When W solute at a symmetric Σ11 (113)/[11̄0] tilt boundary in BCC Mo (on Mo sites, solute coverage 3.04 atoms/nm²) is calculated with PBEsol + Landauer transport (remark: the same calculation in r2SCAN missed its lab check on pure metals' clean boundaries; the solute hardly binds there; the solute's site lies off the boundary plane; may not be converged), the change in specific resistance relative to the clean grain boundary is 0.014 fΩ m², the specific resistance is 0.830 fΩ m², the 1 − T̄ (T̄ = mean electron transmission probability) is 51.1 % and the ballistic Landauer conductance per unit area is 0.6153 ×10¹⁵ S/m².

We ran B2GP-PLYP-D3(BJ)//ωB97X-D3(BJ) on the gas-phase dissociative electron attachment e⁻ + HfCp2(NH2) → HfCp2 + NH2⁻ (remark: not checked against measurements; a ground state's spin is unsure) and found that its 0 K thermochemical limit for the reaction is 3.97 eV.

When a C atom (in C4F6; bonded to 2 F and C, and to O of the surface) of reacted hexafluorobutadiene (inserted into a surface Si-O bond) on dried a-SiO₂ with strained, exposed Si atoms and 1.4 free OH groups per nm² (adsorption density 0.69 nm⁻²) is calculated with r²SCAN ΔSCF on r²SCAN+rVV10 geometries (remark: its lab check passed, but had no case like this; one small patch, and a learned potential made the glass; the surface is metastable, as it has a lower form; other products may be lower), the C 1s XPS binding energy referred to the vacuum level of the surface before adsorption and calibrated to a single measured peak is 297.29 eV.

We ran r²SCAN+rVV10 on the band of the torsion of CH3 bonded to N (mixed with the torsion of CH3 bonded to Si; the lower in wavenumber of 2 such; one mode per cell) at the reacting site after the step O-H* + SiMe2(NMe2)2 → O-SiMe2(NMe2)* + HNMe2 on HfO₂(1̄11) (monoclinic, hydroxylated, terminal OH 2.3/nm², bridging OH 2.3/nm²) (cell area 1.3 nm²) (remark: not checked against measurements; the product may have lower forms) and found that its infrared band strength per cell for out-of-plane polarisation is 0.2 km/mol.

When Hacac adsorbed on Si-terminated IrSi(011) (axes b < a < c) (Hacac: acetylacetone (enol)) is calculated with detailed balance with unit sticking on rev-vdW-DF2 (remark: this method missed its lab check on binding energies), the log10 of the rate constant for desorption in s⁻¹ at 200 °C is 1.4, the log10 of the rate constant for desorption in s⁻¹ at 300 °C is 4.5 and the log10 of the rate constant for desorption in s⁻¹ at 400 °C is 6.6.

When gaseous Hf(SiH3)Cl3 (name: trichloro(silyl)hafnium) is calculated with ωB97X-D3(BJ), the Hf–Si distance is 2.688 Å, the centre-to-ligand Hf–Cl distance is 2.315 Å, the smallest chlorine–hafnium–chlorine angle is 114 deg, the widest Cl–Hf–Cl angle is 115 deg and the angle between the Hf–Cl and Hf–Si bonds is 104 deg.

When polar orthorhombic (Pca21) Hf0.5Zr0.5O2 with Ti on 6.25% of the cation sites ((001) film at -1% biaxial strain, one quasi-random Hf15Zr15Ti2O64 cell) is calculated with PBEsol (remark: not checked against measurements), the theoretical energy gap (counting any defect levels) is 3.03 eV.

When interstitial oxygen near the interface between amorphous Al₂O₃ and the underlying amorphous InGa₃Zn₂O₈ (0.9 Å into the amorphous InGa3Zn2O8 from interface 2, bonded to 1 Al + 1 In + 1 O at charge +2, bonded to 1 Ga + 1 In + 1 Zn at charge -2) is calculated with HSE06 (remark: one site in one model; the defect moves or rebonds away from this site; its depth differs with its charge), the total spin magnetic moment (q = -1) is 1 μ_B, the shortest bond length of the O atom, to Ga, charge state -1 is 1.886 Å, the partial charge of the oxygen atom from intrinsic atomic orbitals, charge state -1 is -0.88 e and the largest Hirshfeld-projected spin on any one atom, an O atom, charge state -1 is 0.48 μ_B.

We ran r²SCAN+rVV10 on a surface Ru atom (bonded to O and 9 Ru, and to Sn of the adsorbate; 1.1 Å below the adsorbate-free surface's top heavy atom; one of 2 alike) beside reacted Sn(NMe2)4 (split into C6H18N3Sn (on Ru) and C2H6N (on Ru)) on Ru(0001)-(2×2) with 0.25 ML of O in hcp sites (adsorption density 0.99 nm⁻²) (remark: other products may be lower) and found that its interatomic distance between bonded Ru and O atoms is 2.04 Å, its shortest Ru-Ru bond distance is 2.60 Å, its d_max(Ru–Ru) is 2.84 Å and its r(Ru_surf–Sn_ads) is 2.70 Å.

When the gas-phase reaction C6H5NH2 + Si(CH3)(OSiH3)3 → CH4 + Si(OSiH3)3(NHC6H5) (second reactant: a molecular model of a methyl; surface modeled: a low-k organosilicate) is calculated with ωB97M-V//ωB97X-D3(BJ) (remark: not checked against measurements), the ΔH‡ (298 K, singlet path, vs. separated reactants) is 199.0 kJ mol⁻¹.

When the reaction cyclo[C(CHC)CCCHCH]* → CCHCHC(C)CHC* on Rh(211) is calculated with harmonic transition-state theory on r²SCAN+rVV10//rev-vdW-DF2 (remark: the same calculation in rev-vdW-DF2 missed its lab check on barriers; the slab's lower magnetic state isn't used), the base-10 logarithm of the forward reaction rate constant in s⁻¹ at 200 °C is 8.0, the base-10 logarithm of the forward reaction rate constant in s⁻¹ at 300 °C is 8.9, the base-10 logarithm of the forward reaction rate constant in s⁻¹ at 400 °C is 9.5 and the base-10 logarithm of the reverse reaction rate constant in s⁻¹ at 300 °C is 4.8.

When the gas-phase protolysis Ir(EtCp)(cod) + N2H4 → Ir(NH2NH)(cod) + EtCpH (EtCpH: 1-ethylcyclopentadiene, cod: 1,5-cyclooctadiene) is calculated with PW6B95-D3(BJ)//ωB97X-D3(BJ) (remark: the same calculation in ωB97M-V missed its lab check on transition metals' reaction enthalpies), the enthalpy change of the reaction at 298 K is 149.6 kJ mol⁻¹.

When cubic zinc-blende AlN with 25% of the cations substituted by Ca and 25% by Zr (zero external stress, random alloy modelled by one Al₂₄Ca₁₂Zr₁₂N₄₈ SQS) is calculated with r2SCAN (remark: not checked against measurements), the unit-cell edge length a is 4.739 Å.

We ran RPBE on a single Ir adatom at an A-type step on Ir(111) with Ge in every other edge site (remark: the adatom is metastable, as it's lower once it enters or rearranges the surface; the added element's arrangement is assumed) and found that its step attachment energy at the ascending step edge, relative to the terrace (negative if bound to the step) is -1.268 eV.

When slip by 1/2[1-10] on (111) in ZnSe (F-43m) (in the shuffle set, under 3% tensile strain along the plane's normal, counting the work against that constant stress) is calculated with PBEsol on r²SCAN geometries (remark: not checked against measurements), the γ_usf with in-plane atomic positions held fixed and relaxation along the plane normal is 798 mJ/m².

When an O atom (bonded to 1 In and 2 Ga; 3.50 Å from the defect) at an O vacancy holding two H (charge 0; as two H on metals; the missing O was bonded to 1 In, 1 Ga and 2 Zn; nearest metals Ga at 1.9 Å, Zn at 2.2 Å, In at 2.4 Å, Zn at 2.5 Å and Ga at 3.5 Å) in amorphous InGaZnO₄ generated with a cooling rate of 3 K/ps is calculated with HSE06 on r²SCAN geometries (remark: such values missed their lab check; a learned potential made the glass), the nuclear quadrupole coupling constant C_Q of ¹⁷O is 4.62 MHz.

We ran r2SCAN on an In atom (bonded to 6 O; to 5 O without the defect; 2.49 Å from the defect) at interstitial H (charge +1; as a hydroxyl; nearest metals In at 2.5 Å, In at 2.7 Å, In at 2.7 Å, In at 2.9 Å and In at 3.0 Å) in amorphous oxide of In and Ga in the atomic ratio 3:1 (remark: such values missed their lab check, which had only other elements; a learned potential made the glass; includes a lasting rearrangement of the glass) and found that its ¹¹⁵In nuclear quadrupole coupling constant (C_Q) is 178 MHz and its electric field gradient asymmetry parameter is 0.06.

We ran ωB97M-V//ωB97X-D3(BJ) on the gas-phase dissociation GeHEt2⁺ → GeEt2⁺ + H (remark: not checked against measurements) and found that its reaction energy for dissociation at 0 K is 3.32 eV.

When SnH₂I⁻ formation by electron attachment to gas-phase SnH₂I₂ with loss of a neutral iodine atom is calculated with CCSD(T)//ωB97X-D3(BJ) (remark: not checked against measurements), the 0 K thermochemical limit for the reaction is -0.09 eV.

When the gas-phase dissociation Mo(cod)(CO)4 → Mo(cod)(CO)3 + CO (cod: 1,5-cyclooctadiene) is calculated with PBE0-D3(BJ)//ωB97X-D3(BJ) (remark: not checked against measurements), the D_0 is 1.63 eV.

When a Ru atom (in C7H9Ru; bonded to 5 C, and to 2 N of the surface) of the adsorbed product of the step N-H* + Ru(EtCp)2 → N-Ru(EtCp)* + EtCpH on NH₂- and NH-covered beta-phase Si₃N₄(0001) (6.0 and 6.0 per nm², respectively) (adsorption density 0.67 nm⁻²) is calculated with PBEsol ΔSCF on r²SCAN+rVV10 geometries (remark: not checked against measurements; the product may have lower forms; less sure for a transition metal in a compound), the core-level Ru 3d5/2 binding-energy shift (relative to Ru bonded to 10 C in gaseous Ru(EtCp)2) is -1.35 eV.

When N-doped amorphous In-Ga-O (one N_O, In:Ga = 1:1) (fourfold O site in the pristine host with Ga at 2.02 Å and In at 2.09, 2.17 and 2.33 Å, E_F = E_C, ½N₂ and ½O₂ as references) is calculated with HISS (remark: a learned potential made the glass; not checked against measurements, and a related check on crystals missed; a single hole may be bound too weakly; one site in one model), the formation energy in charge state 0 is 4.91 eV.

We ran B2GP-PLYP-D3(BJ)//ωB97X-D3(BJ) on the gas-phase dissociative electron attachment e⁻ + Ir(EtCp)(CO)2 → Ir(EtCp)(CO)⁻ + CO (remark: not checked against measurements) and found that its 0 K thermochemical limit for the reaction is 1.43 eV.

When the gas-phase ion-pair formation e⁻ + ZnEt(iBu) → Zn(iBu)⁺ + C2H5⁻ + e⁻ is calculated with ωB97M-V//ωB97X-D3(BJ) (remark: not checked against measurements), the 0 K thermochemical limit for the reaction is 9.83 eV.

When orthorhombic LuPd₂Ge (Pnma, No. 62) (crystal structure from r²SCAN, lattice constants ordered c < b < a) is calculated with r²SCAN + Boltzmann transport with a constant mean free path (remark: not checked against measurements), the three-axis-averaged transverse orbital Δρ/ρ(0) at Bℓ = 100 T nm (ℓ the mean free path) is 2.6 %, the three-axis-averaged transverse orbital Δρ/ρ(0) at Bℓ = 1000 T nm (ℓ the mean free path) is 66 %, the orbital Δρ_∥/ρ_0 averaged over three axes at Bℓ = 100 T·nm is 1.3 % and the orbital Δρ_∥/ρ_0 averaged over three axes at Bℓ = 1000 T·nm is 22 %.

We ran DD-PBE0 on r²SCAN geometries on interstitial Al in borosilicate glass at 4 B : 15 Si (charge state +2, E_F at midgap, averaged over the lowest-energy site of each cell) (remark: not checked against measurements; the glass is a bond-switching model) and found that its insertion energy relative to an isolated Al atom is -1.40 eV.

We ran ωB97X-D3(BJ) on the gas-phase reaction Hf(CH3O)3Cp + Si(OH)2(OSiH3)2 → Hf(OSi(OH)(OSiH3)2)(CH3O)2Cp + CH3OH (second reactant: a molecular model of a geminal silanol; surface modeled: silica) and found that its reacting Hf-O bond length in reactant 1 is 1.94 Å, its Mayer bond order in reactant 1 of the Hf–O bond involved in the reaction is 1.02, its atomic charge of Hf in the first reactant from Hirshfeld population analysis is 0.73 e, its r(H-O) for the reacting bond of reactant 2 is 0.96 Å and its H-O Mayer BO (reacting bond, reactant 2) is 0.93.

We ran CCSD(T)//ωB97X-D3(BJ) on the gas-phase dissociative ionization e⁻ + CoF → Co + F⁺ + 2 e⁻ (remark: not checked against measurements; a ground state's spin is unsure) and found that its 0 K thermochemical limit for the reaction is 22.15 eV.

We ran r2SCAN on a free-standing (111) slab, 1.18 nm thick, of cubic scandium trialuminide (Pm3̄m, No. 221) (thickness: 5 atomic layers, adsorbate: Cl (ordered, top side only), coverage: 3.5 atoms/nm²) and found that its geometry-optimised interlayer separation (layers 1 and 2 from the top) is 2.382 Å, its geometry-optimised interlayer separation (layers 2 and 3 from the top) is 2.377 Å and its geometry-optimised interlayer separation (layers 3 and 4 from the top) is 2.387 Å.

We ran r²SCAN+rVV10 on one Rh atom on free-standing pristine monolayer InSe (where it lands) (remark: this method missed its lab check) and found that its absolute out-of-plane displacement from the sheet mid-plane is 2.71 Å.

We ran ωB97M-V//ωB97X-D3(BJ) on gaseous SiF (name: fluorosilylidyne radical) and found that its E(cation//cation) − E(cation//neutral) is -0.11 eV and its energy change on structural relaxation of the anion after vertical electron attachment is -0.06 eV.

When gaseous SbOCl3 (name: trichlorooxoantimony) is calculated with ωB97X-D3(BJ), the stockholder (Hirshfeld) charge on Sb is 0.66 e, the stockholder (Hirshfeld) charge on O is -0.42 e and the Hirshfeld charge on each Cl atom is -0.08 e.